First-principles data

HfTaAl₂ [Cmmm] | SevenNet-0 (machine-learned potential) (remark: doubtful: it relaxed to a cell whose proportions differ from the given one's by over 8%; without LO-TO splitting) | ω_max(Γ) 312 1/cm
tin diselenide (SnSe₂) [C222₁] | DFT-r2SCAN (remark: without LO-TO splitting) | ω_max(Γ) 253 1/cm
La₂InGa₃Al₄ [Amm2], uniaxial ε_[001] = +1.6%, ε_⊥ = 0 | DFT-PBEsol (remark: without LO-TO splitting) | ω_max(Γ) 285 1/cm
MgZrRu₄ [F4̄3m] | MACE-MPA-0 (machine-learned potential) (remark: without LO-TO splitting) | ω_max(Γ) 235 1/cm
Sc₆N₃S₂O [C2/m] | DFT-PBEsol (remark: without LO-TO splitting) | ω_max(Γ) 507 1/cm
TlAuI₂ [C2/m], [001] axis strained uniaxially by -1% | DFT-r2SCAN (remark: without LO-TO splitting) | ω_max(Γ) 198 1/cm
Ga2Te3 [R-3m] | DFT (LDA) (remark: without LO-TO splitting) | ω_max(Γ) 173 1/cm
MgPbSn₄Se₆ [P2/m], [001]–[010] shear strain: +3.6% | DFT-PBEsol (remark: without LO-TO splitting) | ω_max(Γ) 209 1/cm